## (0001) surface of α-quartz (SiO2) with 9.7 geminal silanol groups per nm², Ti atom (bonded to 4 F, and to 2 O of the surface) of intact adsorbed TiF4, coverage 0.70 per nm²
HSE06 ΔSCF on r2SCAN+rVV10 geometries results
remark: not checked against measurements; less sure, as electrons probably drifted into a level that the hole pulls down; less sure for a transition metal in a compound
ΔE_B(Ti 2p3/2) relative to Ti bound to 4 F in TiF4(g): -2.04 eV

## monoclinic HfO2, H at an interstitial site adjacent to an O vacancy, on the O site with 4 Hf neighbours at a mean 2.20 Å, net spin 0 μB at charge -1 and 1 μB at charge -2
DFT (r2SCAN) results
remark: such values missed their lab check
E_rel (q = -1, from the q = -2 geometry): 0.70 eV
S (q = -1, from the q = -2 geometry): 18
effective vibrational quantum ħΩ at charge -1 along the generalized coordinate Q between charge states -1 and -2: 28 meV
effective vibrational quantum ħΩ at charge -2 along the generalized coordinate Q between charge states -1 and -2: 26 meV

## reaction Rh(cod)(Cp)* → Rh(cod)* + (Cp)* on Rh(111) precovered with 1.3 (Cp) per nm², 1.57 nm² cell, cod: 1,5-cyclooctadiene
harmonic transition-state theory on optB88-vdW//rev-vdW-DF2 results
remark: the same calculation in rev-vdW-DF2 missed its lab check on clean surfaces' barriers; the path may rise further; any barrier to entering the layer is left out; only an estimate, as no saddle converged; may be too fast, as any rise to the separated fragments isn't counted
log₁₀ of the reaction probability per gas-surface collision at 300 °C, without blocking by the layer: 0.0